First-principles data

| Crystal | Space group | System | Method | Remark | Result |
|---|---|---|---|---|---|
| Ca5Si2N6 | C2/m | - | r²SCAN+rVV10 | - | energy of formation -1.40 eV per atom |
| zinc rhodate spinel | - | - | r²SCAN+rVV10 | - | energy of formation -1.18 eV per atom |
| ZnCu2Sr2O2S2 | I4/mmm | O-site vacancy (V_{O}) | r²SCAN, against HSE06's band edges | - | defect's donor level, below the conduction-band bottom 0.60 eV; defect's deepest level, from the nearer band edge 0.74 eV |
| TiDySbO6 | P312 | - | hybrid DFT (HSE06) | 4f levels left out | calculated band gap 4.62 eV |
| In4SrLi | Immm | - | r²SCAN+rVV10 | - | net moment 0.00 μB per atom |
| trilithium niobate | I-43m | - | DFT (r2SCAN) | - | shear modulus 65 GPa; Young's modulus 161 GPa |
| MoIn6O12 | R-3 | - | HSE06 with spin-orbit coupling where it matters, over all directions | - | mean electron mass 4.26 electron masses |
| MnCo4S8 (11-1) | C2/m | - | RPBE | - | adsorption energy of H by RPBE 0.06 eV |
| PbZrO3 | R-3 | - | r²SCAN+rVV10 | - | shear modulus 28 GPa; Young's modulus 72 GPa |
| Zn2NiSr3 | Pnma | - | r²SCAN+rVV10 | the magnetic order is undecided | largest atomic moment 0.07 μB; magnetisation 0.02 T; size of the spin polarisation at Fermi level 2 % |
| Ta5Ga3B | P63/mcm | - | DFT (r2SCAN) | - | volume 15.3 Å³ per atom |
| pyrochlore Mn2Gd2O7 | - | - | DFT (r2SCAN) | - | density 7.15 g/cm³; energy above competing phases -40 meV/atom; cohesive energy 6.00 eV/atom |